Calculated properties

At the DFT (r2SCAN) level, the Sr-Au compound SrAu in Cmcm, #63 shows a DOS(E_F) of 0.62 per eV per atom. According to DFT (r2SCAN), La2Mo2N5 in P4/mmm has a wavelength at the reflectance minimum of 700 nm and a reflectivity at the bottom of the spectral dip of 35 %. At the r2SCAN+rVV10 level, Rb₂U₂ZrS₆ (rubidium uranium zirconium sulfide) in C2/m, #12 shows a magnetic polarization J of 0.22 T and a Fermi-level spin polarization of 100 %. At the DFT (r2SCAN) level, the Y-Ni-Ir compound YNi₂Ir₃ in P6/mmm, #191 shows a closest Ni–Ir contact distance of 2.51 Å and a closest Y–Ni contact distance of 2.99 Å. According to DFT (r2SCAN), the Ba-Sr-Mg-In compound Ba₂SrMg₂In₂ in R-3m, #166 has a closest Mg–In contact distance of 3.06 Å, a closest Sr–Mg contact distance of 3.49 Å and a closest Ba–In contact distance of 3.54 Å. At the DFT (r2SCAN) level, the Y-Mg-Cu compound Y₂MgCu in Cmcm, #63 shows a closest Mg–Cu contact distance of 2.73 Å and a closest Y–Cu contact distance of 2.91 Å. According to DFT (r2SCAN), La2RhIr3P4 in P-4m2 has a bulk modulus (K) of 175 GPa. According to DFT (r2SCAN), Ca₂GaSbO₆ in P2₁/c, #14 has a number of 5p electrons per antimony atom in filled states of 1.1, a barycentre of the filled part of the Sb 5p band referenced to the valence band edge E_v of -4.27 eV, a number of 2p electrons per oxygen atom in filled states of 5.1 and a barycentre of the filled part of the O 2p band referenced to the valence band edge E_v of -1.75 eV. At the r2SCAN+rVV10 level, Cs4PbGe3Cl12 in Im-3m shows an average volume per atom of 30.4 Å³/atom. At the DFT (r2SCAN) level, the Sc-Zn-Al compound ScZn₂Al in P4/mmm, #123 shows a closest Sc–Zn contact distance of 2.85 Å and a closest Zn–Al contact distance of 2.85 Å. According to DFT (r2SCAN), CrMnCoGe (chromium manganese cobalt germanide) in F-43m, #216 has a plasma energy of 2.72 eV, an rms band velocity at the Fermi level of 3.63 ×10⁵ m/s, a ρ·λ of 25.5 ×10⁻¹⁶ Ω m² and a spin polarization of the current of 100 %. According to r2SCAN+rVV10, Na₂TbYSe₄ (sodium terbium yttrium selenide) in P2/m, #10 has a splitting of the top two valence bands of 0.00 eV. According to DFT (r2SCAN), double perovskite Ba₂ZnMoO₆ has an elastic stiffness constant C11 of 191 GPa, an elastic stiffness constant C12 of 116 GPa and an elastic stiffness constant C44 of 88.8 GPa. According to r2SCAN+rVV10 shifted to the HSE06 gap, NaSrTbCl₆ (sodium strontium terbium chloride) in P-31c, #163 has a refractive index extrapolated to infinite wavelength of 1.67, an electronic part of the relative permittivity (ε_el) of 2.80, a RI at 589 nm of 1.70, a static electronic birefringence of 0.010, a Δn(589 nm) of 0.011 and an Abbe coefficient of 43. At the DFT (r2SCAN) level, ScZr₃O (scandium zirconium oxide) in Pm-3m, #221 shows a closest Zr–O contact distance of 2.27 Å and a closest Sc–Zr contact distance of 3.22 Å. According to DFT (r2SCAN), the Nb-Mn compound NbMn₂ in Fd-3m, #227 has an imaginary part of the dielectric constant due to interband transitions at 0.5 eV of 85, an imaginary part of the dielectric constant due to interband transitions at 0.75 eV of 53, an imaginary part of the dielectric constant due to interband transitions at 1 eV of 44, an imaginary part of the dielectric constant due to interband transitions at 1.25 eV of 44, an imaginary part of the dielectric constant due to interband transitions at 1.5 eV of 36 and an imaginary part of the dielectric constant due to interband transitions at 2 eV of 26.